Simulation summary

We ran r2SCAN+SOC on ZrGaAl in Pmma and found that its formation energy is -0.52 eV atom⁻¹.
We ran HSE06 hybrid DFT on La5YAu4Ga2 in I4mm and found that its formation energy is -0.75 eV atom⁻¹.
When VWTaRu in F-43m is calculated with OFR2, the formation energy is -0.06 eV atom⁻¹.
We ran r2SCAN meta-GGA on Ga3AlPAs3 in P3m1 and found that its formation energy is -0.50 eV atom⁻¹.
We ran r2SCAN meta-GGA on Cu3Au2Sn in C2/m and found that its formation energy is 0.00 eV atom⁻¹.
When Ti2PdRhZn2In2 in P-4m2 is calculated with r2SCAN+rVV10, the formation energy is -0.43 eV atom⁻¹.
When Zr3TiSe8 in Cm is calculated with r2SCAN meta-GGA, the formation energy is -1.41 eV atom⁻¹.
When MnCdCl2 in C2/m is calculated with HSE06 hybrid DFT (remark: doubtful: it relaxed to a cell whose proportions differ from the given one's by over 8%), the formation energy is -1.06 eV atom⁻¹.
We ran GGA-PBEsol on CdZn3W4Se16 in P2 and found that its formation energy is -0.19 eV atom⁻¹.
When Li2CdSnSe4 in I-42m is calculated with DFT-LDA, the formation energy is -0.76 eV atom⁻¹.
We ran GGA-PBEsol on NaGeP in P3m1 and found that its formation energy is -0.28 eV atom⁻¹.
When PtAlSn in F-43m is calculated with r2SCAN+rVV10, the formation energy is -0.70 eV atom⁻¹.
When GaAl7As8 in P3m1 is calculated with r2SCAN meta-GGA, the formation energy is -0.60 eV atom⁻¹.
We ran DFT-LDA on Ag2HgCl2Br2 in C2 (remark: doubtful: it includes the strain energy of another functional's geometry) and found that its formation energy is -0.55 eV atom⁻¹.
We ran r2SCAN+D4 on In2Al3P4As in R3m (remark: doubtful: it includes the strain energy of another functional's geometry) and found that its formation energy is -0.53 eV atom⁻¹.
When Mg2Pd3Zn in P4/mmm is calculated with GGA-PBEsol, the formation energy is -0.66 eV atom⁻¹.
When SnZr3CGe3 in P3m1 is calculated with PET-OMAD-S (machine-learned potential), the formation energy is 0.22 eV atom⁻¹.
When Zr2N in P42/mnm is calculated with HSE06 hybrid DFT (remark: doubtful: it includes the strain energy of another functional's geometry), the formation energy is -1.35 eV atom⁻¹.
When W5MoSi2 in P-4m2 is calculated with PET-MAD-S 1.6 (machine-learned potential), the formation energy is -0.10 eV atom⁻¹.
When Mg3IrAu2 in P4/mmm is calculated with GGA-PBEsol, the formation energy is -0.48 eV atom⁻¹.
When Ti6TaAlC4 in P-6m2 is calculated with DFT-LDA (remark: doubtful: it includes the strain energy of another functional's geometry), the formation energy is -0.72 eV atom⁻¹.
We ran r2SCAN meta-GGA on strontium metaphosphate in C2/m and found that its formation energy is -2.31 eV atom⁻¹. Experiment gives SrP2O6 (phase not stated) a formation enthalpy of -587.5 kcal/mol (derived from vapour pressure data, Knudsen effusion).
We ran HSE06 hybrid DFT on Hg3MgSeTe3 in Pmm2 and found that its formation energy is -0.46 eV atom⁻¹.
We ran RPA@r2SCAN on WNbC2 in R3m and found that its formation energy is -0.25 eV atom⁻¹.
We ran r2SCAN meta-GGA on InAlGa2P3As in Pm and found that its formation energy is -0.51 eV atom⁻¹.
When HfAgCu in I4mm is calculated with HSE06 hybrid DFT, the formation energy is 0.00 eV atom⁻¹.
We ran WC on Ca2La4Sn2CN in I4/mmm and found that its formation energy is -0.84 eV atom⁻¹.
When ZnTlAlSe3Te in P1 is calculated with DFT-LDA, the formation energy is -0.48 eV atom⁻¹.
We ran SCAN+rVV10 on BaSnF6 in Cmme and found that its formation energy is -3.32 eV atom⁻¹.
When Ag2BiGaS4 in I-4 is calculated with HSE06 hybrid DFT, the formation energy is -0.40 eV atom⁻¹.
We ran GGA-PBEsol on CaPd2As2P2 in Immm and found that its formation energy is -0.46 eV atom⁻¹.
We ran GGA-PBEsol on Zn6S3TeSe2 in C2 and found that its formation energy is -0.67 eV atom⁻¹.